Crystal & Space group & Method & Result & experimental value \\
\hline
CoNi4Be8 & C2/m & r²SCAN & ρ$_{calc}$ 5.52 g cm⁻³; E$_{compound}$ − E$_{competing}$ phases 14 meV/atom; energy of cohesion 4.49 eV per atom; Fermi-level density of states 0.23 per eV per atom & - \\
orthorhombic magnesium aluminum rhodium oxide MgAlRhO$_4$ & Imma, no. 74 & r²SCAN & ρ$_{calc}$ 5.15 g cm⁻³; E$_{compound}$ − E$_{competing}$ phases 39 meV/atom; energy of cohesion 5.51 eV per atom & - \\
cubic scandium copper antimonide Sc$_3$Cu$_3$Sb$_4$ & I-43d, no. 220 & r²SCAN & ρ$_{calc}$ 6.75 g cm⁻³; energy of cohesion 4.02 eV per atom & - \\
trigonal InPb$_2$ intermetallic & P-3m1, no. 164 & r²SCAN & ρ$_{calc}$ 9.87 g cm⁻³; energy of cohesion 2.67 eV per atom; Fermi-level density of states 0.48 per eV per atom & - \\
orthorhombic WO2 & Pnma & r2SCAN+U & ρ$_{calc}$ 10.94 g cm⁻³ & WO2 (monoclinic, P21/c): density = 10.8 g/cm³ (298 K) \\
monoclinic SrLa$_2$O$_2$(O$_2$)$_2$ & C2/m, no. 12 & r²SCAN & ρ$_{calc}$ 5.79 g cm⁻³; E$_{compound}$ − E$_{competing}$ phases 49 meV/atom; energy of cohesion 5.71 eV per atom & - \\
trigonal BaMgCdBiSb & P3m1, no. 156 & r²SCAN & ρ$_{calc}$ 6.00 g cm⁻³; energy of cohesion 2.69 eV per atom & - \\
trigonal calcium aluminum arsenide CaAl$_4$As$_4$ & P-3m1, no. 164 & r²SCAN & ρ$_{calc}$ 3.57 g cm⁻³; E$_{compound}$ − E$_{competing}$ phases 54 meV/atom; energy of cohesion 3.80 eV per atom & - \\
α-tantalum oxide phosphate & - & r2SCAN+rVV10 & ρ$_{calc}$ 5.96 g cm⁻³; E$_{compound}$ − E$_{competing}$ phases -165 meV/atom; energy of cohesion 6.56 eV per atom & - \\
monoclinic neodymium oxytungstate & P2/c, no. 13 & r2SCAN+U & ρ$_{calc}$ 7.67 g cm⁻³; E$_{compound}$ − E$_{competing}$ phases 7 meV/atom & Nd2WO6 (monoclinic, scheelite-related, C2/c): density = 7.55 g/cm³ (single crystal, X-ray density, X-ray diffraction) \\
NaLi2Y2Zr4N8 & P3m1 & GGA-PBEsol & ρ$_{calc}$ 5.54 g cm⁻³; E$_{compound}$ − E$_{competing}$ phases 45 meV/atom; Fermi-level density of states 0.14 per eV per atom & - \\
rhombohedral radium nitride Ra$_2$N & R-3m, no. 166 & optB86b-vdW & ρ$_{calc}$ 6.96 g cm⁻³; E$_{compound}$ − E$_{competing}$ phases -41 meV/atom; Fermi-level density of states 0.72 per eV per atom & - \\
rhombohedral copper titanium sulfide Cu$_4$Ti$_{11}$S$_{24}$ & R-3, no. 148 & r²SCAN & ρ$_{calc}$ 3.60 g cm⁻³; E$_{compound}$ − E$_{competing}$ phases 35 meV/atom; energy of cohesion 4.83 eV per atom; Fermi-level density of states 0.15 per eV per atom & - \\
half-Heusler ZrCoSb & F-43m & r²SCAN & ρ$_{calc}$ 8.09 g cm⁻³; E$_{compound}$ − E$_{competing}$ phases -222 meV/atom; energy of cohesion 5.09 eV per atom & - \\
Ac3S4 & Pnma & r2SCAN+rVV10 & ρ$_{calc}$ 6.81 g cm⁻³; E$_{compound}$ − E$_{competing}$ phases 28 meV/atom; energy of cohesion 5.85 eV per atom; Fermi-level density of states 0.13 per eV per atom & - \\
orthorhombic SnNb$_2$O$_5$F & Pmm2, no. 25 & r²SCAN & ρ$_{calc}$ 5.19 g cm⁻³; E$_{compound}$ − E$_{competing}$ phases 177 meV/atom; energy of cohesion 5.96 eV per atom; Fermi-level density of states 0.22 per eV per atom & - \\
trigonal HfSi$_2$As$_2$S$_2$ & P-3m1, no. 164 & r2SCAN+D4 & ρ$_{calc}$ 4.68 g cm⁻³; E$_{compound}$ − E$_{competing}$ phases 10 meV/atom & - \\
hexagonal VZn$_2$ intermetallic & P6$_3$/mmc, no. 194 & r²SCAN & ρ$_{calc}$ 7.15 g cm⁻³; E$_{compound}$ − E$_{competing}$ phases 30 meV/atom; energy of cohesion 2.61 eV per atom; Fermi-level density of states 0.72 per eV per atom & - \\
(NO2)BiF6 & Cmmm & r2SCAN+rVV10 & ρ$_{calc}$ 4.52 g cm⁻³; E$_{compound}$ − E$_{competing}$ phases -55 meV/atom; energy of cohesion 3.32 eV per atom & - \\
rhombohedral lithium molybdenum nitride LiMo$_4$N$_5$ & R3m, no. 160 & r²SCAN & ρ$_{calc}$ 7.78 g cm⁻³; energy of cohesion 5.41 eV per atom; Fermi-level density of states 0.46 per eV per atom & - \\
rhombohedral barium lead zirconium oxide Ba$_2$Pb$_2$ZrO$_6$ & R-3, no. 148 & r²SCAN & ρ$_{calc}$ 6.19 g cm⁻³; E$_{compound}$ − E$_{competing}$ phases 118 meV/atom; energy of cohesion 5.46 eV per atom & - \\
monoclinic AZTS & Pm, no. 6 & r2SCAN+rVV10 & ρ$_{calc}$ 5.35 g cm⁻³; E$_{compound}$ − E$_{competing}$ phases 76 meV/atom; energy of cohesion 3.39 eV per atom & Ag2ZnSnS4 (pirquitasite, I-4): density = 4.822 g/cm³ (calculated from X-ray cell, X-ray diffraction) \\
rhombohedral GaGeAsSe & R3m, no. 160 & r2SCAN+rVV10 & ρ$_{calc}$ 5.04 g cm⁻³; energy of cohesion 3.57 eV per atom & - \\
hexagonal Zr$_3$TiSbTe$_3$ & P-6m2, no. 187 & r²SCAN & ρ$_{calc}$ 7.21 g cm⁻³; E$_{compound}$ − E$_{competing}$ phases 81 meV/atom; energy of cohesion 4.76 eV per atom; Fermi-level density of states 0.47 per eV per atom & - \\
Ca2Th2C3 & I213 & r²SCAN & ρ$_{calc}$ 7.17 g cm⁻³; energy of cohesion 5.63 eV per atom & - \\
tetragonal tin monophosphide & I4mm, no. 107 & r²SCAN & ρ$_{calc}$ 5.55 g cm⁻³; energy of cohesion 3.33 eV per atom; Fermi-level density of states 0.242 per eV per atom & density = 5.68 g/cm³ (GeP type, tetragonal, high-pressure phase quenched to ambient, powder X-ray diffraction) \\
Ti3VRu & R3m & r²SCAN & ρ$_{calc}$ 6.40 g cm⁻³; E$_{compound}$ − E$_{competing}$ phases 3 meV/atom; energy of cohesion 5.35 eV per atom; Fermi-level density of states 0.72 per eV per atom & - \\
CaMg2 & I4/mmm & r²SCAN & ρ$_{calc}$ 1.75 g cm⁻³; energy of cohesion 1.89 eV per atom; Fermi-level density of states 0.471 per eV per atom & - \\
tetragonal Ni$_3$PtAl$_4$ intermetallic & P4/mmm, no. 123 & r²SCAN & ρ$_{calc}$ 8.01 g cm⁻³; E$_{compound}$ − E$_{competing}$ phases 37 meV/atom; energy of cohesion 5.00 eV per atom; Fermi-level density of states 0.39 per eV per atom & - \\
triclinic cesium germanide Cs$_3$Ge & P1, no. 1 & r²SCAN & ρ$_{calc}$ 2.33 g cm⁻³; E$_{compound}$ − E$_{competing}$ phases 30 meV/atom; energy of cohesion 1.61 eV per atom; Fermi-level density of states 0.69 per eV per atom & - \\
hexagonal hafnium copper beryllium germanide Hf$_3$CuBe$_2$Ge$_3$ & P-62m, no. 189 & r²SCAN & ρ$_{calc}$ 10.11 g cm⁻³; E$_{compound}$ − E$_{competing}$ phases 29 meV/atom; energy of cohesion 5.23 eV per atom; Fermi-level density of states 0.23 per eV per atom & - \\
rhombohedral Cs$_2$HfGe$_2$O$_6$ & R-3m, no. 166 & r2SCAN+rVV10 & ρ$_{calc}$ 6.38 g cm⁻³; E$_{compound}$ − E$_{competing}$ phases 11 meV/atom; energy of cohesion 5.43 eV per atom & - \\